Simulation summary

Task: estimate the r2SCAN meta-GGA result for a neutral Pb_Sn center in Pb3Sn2SSe4 [I4/mmm] (supercell of 30 atoms) (remark: doubtful: the cells may differ in a second way, such as a distortion that only some of them made, so their differences needn't come from the stated change).
Answer: maximum displacement of a host atom from its unrelaxed position 0.171 Å

Q: What does HSE06 hybrid DFT give for Ca6S5 [C2/m]?
A: The calculated band gap E_g is 0.9 eV.

Q: What does SOGGA11 give for a Fe_Cu center (site 1 of 3) in La2NiCu3Si4 [P-4m2] (1 of 9 replaced)?
A: The density of states within about 0.4 eV of the Fermi energy is 0.453 states/eV per atom, the spin polarisation of the electronic states near the Fermi level is 0.18 %, the M_tot per cell is 0.435 μ_B and the maximum site-projected spin moment is 0.403 μ_B.

Q: What does HSE06 hybrid DFT give for the (010) surface of Zn2SnAs3 [Cc] (18.3 Å film) (remark: doubtful: it includes the strain energy of another functional's geometry)?
A: The surface energy per unit area is 0.7 J/m^2.

Task: estimate the MACE-MPA-0 (machine-learned potential) result for a neutral V_Ru center (site 1 of 4) in Nb2Ru7Al5 [P2/m] (relative to the pure elements, supercell of 28 atoms).
Answer: E_f 1.9 eV

Q: What does r2SCAN meta-GGA give for a N_O center in SrZnO2 [P3121] (1 of 18 replaced)?
A: The M_tot per cell is 1 μ_B and the maximum site-projected spin moment is 0.649 μ_B.

Q: What does r2SCAN+D3(BJ) give for the (010) surface of Ga2Al3As5 [Cm] (6.0 Å film)?
A: The surface energy per unit area is 1.0 J/m^2.

Task: estimate the r2SCAN meta-GGA result for InAlAsSb [R3m].
Answer: V/N 29 A^3/atom

Task: estimate the r2SCAN meta-GGA result for the (010) surface of CdZnS2 [Cm] (3.9 Å film).
Answer: surface energy per unit area 0.4 J/m^2

Q: What does DFT (PBEsol) give for the (100) surface of Rh3Ga [I4/mmm] (3.8 Å film)?
A: The WF is 5.0 eV.

Q: What does r2SCAN meta-GGA give for the (110) surface plane of V4Fe5Al [P4/mmm] (slab thickness = 6.0 Å) (remark: doubtful)?
A: The surface energy per unit area is 2.3 J/m^2.

Task: estimate the r2SCAN meta-GGA result for a Sb_Te center in Rb2TeCl2Br4 [I4/m] (1 of 4 replaced).
Answer: M_tot per cell 1 μ_B and maximum site-projected spin moment 0.183 μ_B

Q: What does HSE06 hybrid DFT give for a Ru_Co center (4-fold site) in YCo2P2 [P4/nmm] (1 of 16 replaced) (remark: doubtful: the cells may be in different spin or electronic states, so their differences needn't come from the stated change)?
A: The density of states within about 0.4 eV of the Fermi energy is 0.241 states/eV per atom, the spin polarisation of the electronic states near the Fermi level is 2.96 %, the M_tot per cell is 9.359 μ_B and the maximum site-projected spin moment is 1.925 μ_B.

Task: estimate the AM05 result for a Bi_Zr center in ZrF4 [I41/amd] (1 of 8 replaced).
Answer: M_tot per cell 1 μ_B and maximum site-projected spin moment 0.224 μ_B

Q: What does WC give for CoZnSb [F-43m]?
A: The density of states within about 0.4 eV of the Fermi energy is 0.756 states/eV per atom.

Task: estimate the r2SCAN+rVV10 result for Nb substituting for Mo in W2MoTe6 [P-6m2] (1 in 4).
Answer: lattice parameter along the a axis 3.551 Å, average distance from the dopant site to its 6 nearest neighbors 2.766 Å and relative variation of the volume per atom 0.440 %